r2SCAN-D4//PBE0-D3(BJ) predicts that the gas-phase reaction Si(CH2tBu)(NMe2)3 → Si(NMe2)3 + CH2tBu has a bond dissociation enthalpy at 298 K of 329.8 kJ/mol.
RPBE on rescaled r2SCAN geometries predicts that a freestanding (100) thin film (t = 0.61 nm) of Al₃Sc [Pm3̄m] (3-atomic-layer slab with two Al-terminated surfaces) (remark: this method missed its lab check on elements' work functions) has an electron work function of 4.38 eV.
HSE06 gives a nearest-neighbor Hᵢ–V_{Ge} pair in rutile GeO₂ (charge -2, spin 1/2, about Cs symmetry, nucleus: O with 2 Ge at 1.78 Å, 2.79 Å from the atom with the most spin, mean of 2 alike) (remark: the sign means little, as η is near 1) a ¹⁷O quadrupole coupling constant of -6.75 MHz and a η_EFG of 0.95.
r2SCAN+rVV10 predicts that a pair of neighboring Te vacancies in the same atomic plane of a freestanding GaTe monolayer (remark: the same atoms are lower as another defect; such values missed their lab check) has a trap level E_t − E_v (+/2+) of -0.28 eV, a trap depth E_c − E_t (+/2+) of 2.13 eV and a (+2/+1) transition level referenced to vacuum of -5.82 eV.
LAK on r2SCAN geometries predicts that an O atom (bonded to 1 In and 2 Ga; to 2 In and 1 Ga without the defect; 2.90 Å from the defect) at an O vacancy holding one H (charge +1; as H on metal; the missing O was bonded to 1 Ga and 2 Zn; nearest metals Ga at 1.5 Å, Zn at 2.0 Å, Zn at 2.6 Å, Ga at 2.9 Å and Ga at 2.9 Å) in a-InGaZnO₄ (cooling rate 3 K/ps) (remark: such values missed their lab check; a learned potential made the glass; includes a lasting rearrangement of the glass; the sign means little, as η is near 1) has an oxygen-17 quadrupolar coupling C_Q of -3.82 MHz.
RPA gives Ru(0001) under a methylated silica monolayer that faces it with 2 methyl groups and 2 hydroxyl groups per Si8O12 cell (model low-k dielectric) (remark: not checked against measurements; an idealized interface; sensitive to the k-points) an interfacial work of adhesion of 0.168 J m⁻².
binary-encounter-Bethe (BEB) theory on Hartree-Fock orbitals with an ωB97M-V threshold predicts that gaseous SiCl3(OSiH3) (name: trichloro(siloxy)silane) (remark: not checked against measurements) has an ionization rate constant K_iz for Maxwellian electrons at T_e = 2 eV of 1.6e-16 m³/s, an ionization rate constant K_iz for Maxwellian electrons at T_e = 3 eV of 1.9e-15 m³/s, an ionization rate constant K_iz for Maxwellian electrons at T_e = 5 eV of 1.6e-14 m³/s and an ionization rate constant K_iz for Maxwellian electrons at T_e = 10 eV of 1e-13 m³/s.
rev-vdW-DF2 gives Al(CH₃CH(CH₂)CH₃)2 on Al-terminated Al₃Ta(110) (remark: this method missed its lab check; some starts fell apart, so it may be short-lived) a reaction energy of formation from solid aluminum, gaseous CH₄ and gaseous H₂ of 4.24 eV.
scalar-relativistic LDA predicts that the Li–W pair (neutral atoms, isolated) (head-on approach along the lowest potential curve found, at the stated c.m. energy) (remark: not checked against measurements) has a r_min(E = 300 eV) of 0.531 angstrom, a r_min(E = 1000 eV) of 0.3483 angstrom and a r_min(E = 3000 eV) of 0.219 angstrom.
transition-state theory on HSE06-D3(BJ)//r2SCAN+rVV10 gives the etch step (*Ge)3GeH + HF(g) + H2O(g) → (*Ge)2GeHF + *GeH + H2O(g) (HF breaking the Ge-Ge back bond, with H2O as the proton's relay) on Ge(111), with one H on each top Ge atom (1.25 nm² cell) (remark: r2SCAN+rVV10 missed its lab check on barriers) a log₁₀ of the surface reaction rate constant k (s⁻¹) from the adsorbed state at 25 °C of -29.3, a log₁₀ of the surface reaction rate constant k (s⁻¹) from the adsorbed state at 250 °C of -11.9 and a log₁₀ of the surface reaction rate constant k (s⁻¹) from the adsorbed state at 600 °C of -2.6.
ωB97M-V without VV10//ωB97X-D3(BJ) predicts that gaseous Rh(Me-amd)(CO) (name: carbonyl(N,N'-dimethylacetamidinato)rhodium) (remark: not checked against measurements) has an isotropic static electronic polarizability of 17.6 Å³.
HSE06-D3(BJ) on r2SCAN+rVV10 geometries gives a single Br atom on a freestanding h-BN monolayer with one N vacancy (permeation TS, relaxed defect asymmetric about the sheet plane, one side designated upper) a total magnetic moment of 2 Bohr magnetons and a computed band gap at Γ for a periodic sheet of 71 atoms of 2.46 eV.
r2SCAN+rVV10 predicts that the reaction [C2H3O2]* + Ta(NMe2)5 → NMe2* + [C2H3O2]Ta(NMe2)4 (Ta(NMe2)5 = pentakis(dimethylamido)tantalum) at a full inhibitor layer of acetic acid (bound by AcOH + OH* → C2H3O2* + H2O; 3.4 per nm²), less one molecule per cell, on amorphous SiO2 with 4.1 OH per nm² (1.45 nm² cell) (remark: not checked against measurements; an unconfirmed saddle; one patch of a glass that a learned potential made; the slab has a lower form) has a transition-state energy referenced to the reactants at infinite separation of 0.60 eV and an E_a from the adsorbed state of 1.42 eV.
r2SCAN predicts that wurtzite GaN with Y on 50% of the cation sites (stress-free, one quasi-random Ga24Y24N48 cell, uniform polarization reversal through the layered hexagonal structure) has a spontaneous polarisation along c, taken as half the switched charge of 83.7 μC cm⁻².
ωB97M-V/SMD//B3LYP-D4 predicts that the third transition state in the aqueous cleavage of the Si-N bond of Si(OH)3-NHCH3 (a cluster model of SiCN) by water (helped by H3PO4) (3 further explicit waters, etchant at 1 mol/L, associative path; at this point: Si-N breaks) has a bond order (Wiberg) of the Si–N linkage to the departing fragment of 0.12, an IAO charge on the central Si atom of 1.92 e and an IAO partial charge of the leaving nitrogen atom of -0.68 e.
r2SCAN+rVV10 on r2SCAN geometries gives an extra Cs atom in fluorosilicate glass (SiOF) with 7% F (Fermi level at mid-gap) (remark: not checked against measurements; the glass is a bond-switching model) an equilibrium charge state of 1 e.